bare silicon (001) surface with a 2×1 reconstruction, band of the twist of SiH2 bonded to two Si (mixed with the motion of the slab's own bonds; one mode per cell) at the reacting site after the step SiH2(g) → SiH2* (at the two atoms of one dimer (bare Si and bare Si)), cell area 2.4 nm² | r²SCAN+rVV10 (remark: the product may have lower forms) | harmonic vibrational wavenumber ν̃ 555 cm-1 | harmonic frequency of the deuterated isotopologue (D replacing H) 437 cm-1
SiO2(101) (α-cristobalite, 4.9 single silanols/nm²), band of the O-H stretch of OH bonded to Hf (the higher in wavenumber of 2 such; one mode per cell) at the reacting site after the step Hf-O-H* + SiCl4 → Hf-O-SiCl3* + HCl (earlier: HfCl4 binds at O-H and loses Cl as HCl, then H2O replaces the grafted group's Cl with OH, releasing HCl (three times)), cell area 1.6 nm² | DFT-PBEsol (remark: such values missed their lab check in r2SCAN+rVV10; the product may have lower forms) | harmonic vibrational wavenumber ν̃ 3757 cm-1
β-phase Si3N4 (0001) surface with areal densities of 6.0 NH2/nm² and 6.0 NH/nm², band of the symmetric N-H stretch of weakly hydrogen-bonded NH2 bonded to Si (9 modes per cell), cell area 1.5 nm² | rev-vdW-DF2 (remark: such values missed their lab check in r2SCAN+rVV10) | intensity-weighted mean harmonic frequency 3393 cm-1